Calculated properties

crystal  symmetry  system  theory  remark  result
Sc3Te4  C2/m  (001) surface, 12.6 Å film  PBEsol  -  density of states within about 0.2 eV of the Fermi level 0.585 states/eV per atom
AsFe₃  Pm-3m  (111) surface, 6.2-Å-thick slab  HSE06  -  density of states within about 0.2 eV of the Fermi level 0.253 states/eV per atom; spin polarisation near the Fermi level -30.72 %; largest spin moment on one atom 3.168 μB
Ge₂Ir₂Th  P4/nmm  -  BEEF-vdW  doubtful  density of states within about 0.2 eV of the Fermi level 0.506 states/eV per atom
Te₈Ti₃Zr  R-3m  freestanding sheet, layer count 2  mTASK  doubtful  density of states within about 0.2 eV of the Fermi level 0.203 states/eV per atom
AuSb₂Sn  I-42d  (110) surface, 4.5-Å-thick slab  r2SCAN+D3(BJ)  -  density of states within about 0.2 eV of the Fermi level 0.626 states/eV per atom
CaLa₂Zn  Immm  (001) surface, 6.1-Å-thick slab  HSEsol+SOC  doubtful  density of states within about 0.2 eV of the Fermi level 1.379 states/eV per atom
CoIrNi₂Sc₄  R-3m  (11-20) surface, 8.9-Å-thick slab  GAM  -  density of states within about 0.2 eV of the Fermi level 0.671 states/eV per atom
SrLaAg2Ge2  P-3m1  (11-20) surface, 6.8 Å film  r²SCAN  -  density of states within about 0.2 eV of the Fermi level 0.683 states/eV per atom
Sc2N  R-3m  (11-20) surface, 9.6 Å film  PBEsol  -  density of states within about 0.2 eV of the Fermi level 1.012 states/eV per atom
Mo₅Ta₂  R-3m  (0001) surface, 6.4-Å-thick slab  v2-sregTM  doubtful  density of states within about 0.2 eV of the Fermi level 0.890 states/eV per atom
C₃NTi₂Zr₂  R-3m  (11-20) surface, 7.9-Å-thick slab  PBEsol  -  density of states within about 0.2 eV of the Fermi level 0.301 states/eV per atom
C₃Hf₂V  P-3m1  -  PBEsol  -  density of states within about 0.2 eV of the Fermi level 0.389 states/eV per atom; shear modulus (Hill average) 194.7 GPa; Young's modulus (Hill average) 471.1 GPa; elastic constant C11 518.6 GPa; elastic constant C12 137.6 GPa; elastic constant C13 153.9 GPa
Ni₃RuY₄  P4/mmm  (110) surface, 11.8-Å-thick slab  HSE06  -  density of states within about 0.2 eV of the Fermi level 0.572 states/eV per atom
Cu₃P₂Y  P-3m1  (11-20) surface, 5.9-Å-thick slab  r2SCAN+rVV10  -  density of states within about 0.2 eV of the Fermi level 0.229 states/eV per atom
Cu₂MoPt₃  P4/mmm  -  r2SCAN-L  -  density of states within about 0.2 eV of the Fermi level 0.616 states/eV per atom
VNiGa2  P4/mmm  (110) surface, 7.7 Å film  PBEsol  -  density of states within about 0.2 eV of the Fermi level 0.700 states/eV per atom